Computed values

Q: What does r²SCAN+rVV10 give for amorphous Al0.8Y0.2Ox (remark: a learned potential made the glass)?
A: The mean Born effective charge of aluminum is 2.73 e, the mean Born effective charge of oxygen is -1.93 e and the mean Born effective charge of yttrium is 3.59 e.

Q: What does r²SCAN+rVV10 give for amorphous Sn0.46In0.24Ge0.22Al0.08O1.84 (remark: a learned potential made the glass)?
A: The mean Born effective charge of aluminum is 2.89 e, the mean Born effective charge of germanium is 3.52 e, the mean Born effective charge of indium is 3.37 e, the mean Born effective charge of oxygen is -2.00 e and the mean Born effective charge of tin is 4.04 e.

Task: estimate the r²SCAN+rVV10 result for amorphous As30Se70 (remark: a learned potential made the glass).
Answer: mean Born effective charge of arsenic 1.78 e and mean Born effective charge of selenium -0.76 e

Task: estimate the r²SCAN+rVV10 result for amorphous aluminum barium strontium oxynitride (Al0.76Ba0.12Sr0.12O0.824N0.37) (remark: a learned potential made the glass).
Answer: mean Born effective charge of aluminum 2.50 e, mean Born effective charge of barium 2.68 e, mean Born effective charge of nitrogen -2.28 e, mean Born effective charge of oxygen -2.02 e and mean Born effective charge of strontium 2.48 e

Task: estimate the r²SCAN+rVV10 result for amorphous Zr0.66Si0.15Al0.1Ti0.09O1.95 (remark: a learned potential made the glass).
Answer: mean Born effective charge of aluminum 3.05 e, mean Born effective charge of oxygen -2.35 e, mean Born effective charge of silicon 3.61 e, mean Born effective charge of titanium 4.47 e and mean Born effective charge of zirconium 5.05 e

Task: estimate the r²SCAN+rVV10 result for amorphous C51H49 at 2.168 g/cm³ (remark: a learned potential made the glass; the glass is under strong stress).
Answer: mean Born effective charge of carbon -0.02 e and mean Born effective charge of hydrogen 0.02 e

Task: estimate the r²SCAN+rVV10 result for amorphous Zr0.38La0.29Hf0.19Nb0.14O1.93 (remark: a learned potential made the glass).
Answer: mean Born effective charge of hafnium 4.98 e, mean Born effective charge of lanthanum 4.32 e, mean Born effective charge of niobium 5.76 e, mean Born effective charge of oxygen -2.56 e and mean Born effective charge of zirconium 5.09 e

Task: estimate the r²SCAN+rVV10 result for amorphous InSnOx (In:Sn = 92:8) (remark: a learned potential made the glass).
Answer: mean Born effective charge of indium 3.27 e, mean Born effective charge of oxygen -2.17 e and mean Born effective charge of tin 4.05 e

Q: What does r²SCAN+rVV10 give for amorphous Si57Al43 oxynitride with 10% N (remark: a learned potential made the glass)?
A: The mean Born effective charge of aluminum is 2.74 e, the mean Born effective charge of nitrogen is -2.02 e, the mean Born effective charge of oxygen is -1.73 e and the mean Born effective charge of silicon is 3.20 e.

Task: estimate the r²SCAN+rVV10 result for amorphous Hf0.57Si0.35Mg0.08O1.92 (remark: a learned potential made the glass).
Answer: mean Born effective charge of hafnium 4.71 e, mean Born effective charge of magnesium 2.15 e, mean Born effective charge of oxygen -2.12 e and mean Born effective charge of silicon 3.46 e

Task: estimate the r²SCAN+rVV10 result for amorphous Hf0.82Si0.18Ox (remark: a learned potential made the glass).
Answer: mean Born effective charge of hafnium 4.91 e, mean Born effective charge of oxygen -2.34 e and mean Born effective charge of silicon 3.57 e

Q: What does r²SCAN+rVV10 give for amorphous Si85B15 oxynitride with 50% N (remark: a learned potential made the glass)?
A: The mean Born effective charge of boron is 2.06 e, the mean Born effective charge of nitrogen is -2.17 e, the mean Born effective charge of oxygen is -1.83 e and the mean Born effective charge of silicon is 3.25 e.

Q: What does r²SCAN+rVV10 give for amorphous In0.5Mg0.3W0.2O1.65 (remark: a learned potential made the glass)?
A: The mean Born effective charge of indium is 3.28 e, the mean Born effective charge of magnesium is 2.20 e, the mean Born effective charge of oxygen is -2.02 e and the mean Born effective charge of tungsten is 5.32 e.

Task: estimate the r²SCAN+rVV10 result for amorphous Si-N-C (35 at.% N and 29 at.% C, balance Si, ρ = 2.756 g/cm³) (remark: a learned potential made the glass).
Answer: mean Born effective charge of carbon -0.84 e, mean Born effective charge of nitrogen -2.63 e and mean Born effective charge of silicon 3.23 e

Task: estimate the r²SCAN+rVV10 result for amorphous Ti0.66La0.34O1.83 (remark: a learned potential made the glass).
Answer: mean Born effective charge of lanthanum 4.41 e, mean Born effective charge of oxygen -2.56 e and mean Born effective charge of titanium 4.81 e

Task: estimate the r²SCAN+rVV10 result for amorphous Te0.37S0.27Se0.23Sb0.13 (remark: a learned potential made the glass).
Answer: mean Born effective charge of sulfur -1.77 e, mean Born effective charge of antimony 3.30 e, mean Born effective charge of selenium -1.07 e and mean Born effective charge of tellurium 0.80 e

Task: estimate the r²SCAN+rVV10 result for amorphous Nb0.66Ti0.21Ta0.13O2.4 (remark: a learned potential made the glass).
Answer: mean Born effective charge of niobium 6.35 e, mean Born effective charge of oxygen -2.57 e, mean Born effective charge of tantalum 6.45 e and mean Born effective charge of titanium 5.43 e

Q: What does r²SCAN+rVV10 give for amorphous Zn0.6Al0.4O1.2 (remark: a learned potential made the glass)?
A: The mean Born effective charge of aluminum is 2.70 e, the mean Born effective charge of oxygen is -1.92 e and the mean Born effective charge of zinc is 2.06 e.

Task: estimate the r²SCAN+rVV10 result for amorphous hafnium zirconium oxynitride (Hf0.67Zr0.33O1.607N0.262) (remark: a learned potential made the glass).
Answer: mean Born effective charge of hafnium 4.99 e, mean Born effective charge of nitrogen -3.17 e, mean Born effective charge of oxygen -2.61 e and mean Born effective charge of zirconium 5.08 e

Task: estimate the r²SCAN+rVV10 result for amorphous Ti0.68Nb0.32O2.16 (remark: a learned potential made the glass).
Answer: mean Born effective charge of niobium 6.36 e, mean Born effective charge of oxygen -2.64 e and mean Born effective charge of titanium 5.34 e

Q: What does r²SCAN+rVV10 give for amorphous In0.5Sn0.27Ga0.14Al0.09O1.64 (remark: a learned potential made the glass)?
A: The mean Born effective charge of aluminum is 2.83 e, the mean Born effective charge of gallium is 3.02 e, the mean Born effective charge of indium is 3.28 e, the mean Born effective charge of oxygen is -2.07 e and the mean Born effective charge of tin is 3.97 e.

Task: estimate the r²SCAN+rVV10 result for amorphous Hf65Sc35 oxynitride with 50% N (remark: a learned potential made the glass).
Answer: mean Born effective charge of hafnium 4.75 e, mean Born effective charge of nitrogen -3.34 e, mean Born effective charge of oxygen -2.72 e and mean Born effective charge of scandium 3.80 e

Task: estimate the r²SCAN+rVV10 result for amorphous Zr0.51Si0.49Ox (remark: a learned potential made the glass).
Answer: mean Born effective charge of oxygen -2.10 e, mean Born effective charge of silicon 3.54 e and mean Born effective charge of zirconium 4.82 e

Q: What does r²SCAN+rVV10 give for amorphous Sn0.45Zn0.4W0.15O1.75 (remark: a learned potential made the glass)?
A: The mean Born effective charge of oxygen is -2.06 e, the mean Born effective charge of tin is 4.14 e, the mean Born effective charge of tungsten is 5.50 e and the mean Born effective charge of zinc is 2.29 e.

Q: What does r²SCAN+rVV10 give for amorphous Si51Ca49 oxide (remark: a learned potential made the glass)?
A: The mean Born effective charge of calcium is 2.35 e, the mean Born effective charge of oxygen is -1.79 e and the mean Born effective charge of silicon is 3.03 e.

Task: estimate the r²SCAN+rVV10 result for amorphous Si62Mg17Ba11Al10 oxynitride with 20% N (remark: a learned potential made the glass).
Answer: mean Born effective charge of aluminum 2.69 e, mean Born effective charge of barium 2.65 e, mean Born effective charge of magnesium 2.02 e, mean Born effective charge of nitrogen -2.09 e, mean Born effective charge of oxygen -1.80 e and mean Born effective charge of silicon 3.08 e

Q: What does r²SCAN+rVV10 give for amorphous Si44C26H24O6 at 2.116 g/cm³ (remark: a learned potential made the glass)?
A: The mean Born effective charge of carbon is -2.40 e, the mean Born effective charge of hydrogen is -0.47 e, the mean Born effective charge of oxygen is -2.26 e and the mean Born effective charge of silicon is 1.97 e.

Q: What does r²SCAN+rVV10 give for amorphous silicon yttrium oxynitride (Si0.9Y0.1O0.818N0.755) (remark: a learned potential made the glass)?
A: The mean Born effective charge of nitrogen is -2.26 e, the mean Born effective charge of oxygen is -1.92 e, the mean Born effective charge of silicon is 3.23 e and the mean Born effective charge of yttrium is 3.56 e.

Q: What does r²SCAN+rVV10 give for amorphous Se-Ge (10 at.% Ge, balance Se) (remark: a learned potential made the glass)?
A: The mean Born effective charge of germanium is 2.33 e and the mean Born effective charge of selenium is -0.26 e.

Task: estimate the r²SCAN+rVV10 result for amorphous Hf0.67Ga0.27Zr0.06O1.86 (remark: a learned potential made the glass).
Answer: mean Born effective charge of gallium 3.15 e, mean Born effective charge of hafnium 4.92 e, mean Born effective charge of oxygen -2.38 e and mean Born effective charge of zirconium 5.00 e

Q: What does r²SCAN+rVV10 give for amorphous Si0.5B0.22Mg0.18Al0.1O1.66 (remark: a learned potential made the glass)?
A: The mean Born effective charge of aluminum is 2.75 e, the mean Born effective charge of boron is 2.16 e, the mean Born effective charge of magnesium is 2.04 e, the mean Born effective charge of oxygen is -1.63 e and the mean Born effective charge of silicon is 3.16 e.

Task: estimate the r²SCAN+rVV10 result for amorphous Al0.58Zr0.35Hf0.07O1.71 (remark: a learned potential made the glass).
Answer: mean Born effective charge of aluminum 2.97 e, mean Born effective charge of hafnium 4.67 e, mean Born effective charge of oxygen -2.18 e and mean Born effective charge of zirconium 4.82 e